* Ba2CrS4 (I4/mmm): DFT (r2SCAN) elastic shear modulus 25 GPa, Young's modulus E 64 GPa
* Cm$_{3}$TaO$_{7}$ (Pnma, no. 62): DFT (r2SCAN) elastic shear modulus 72 GPa, Young's modulus E 181 GPa
* Zr$_{8}$O$_{2}$N$_{3}$ (C2/m, no. 12): DFT (r2SCAN) elastic shear modulus 109 GPa, Young's modulus E 274 GPa
* PbHf2Ge9O24 (P-31m): DFT (r2SCAN) elastic shear modulus 125 GPa, Young's modulus E 317 GPa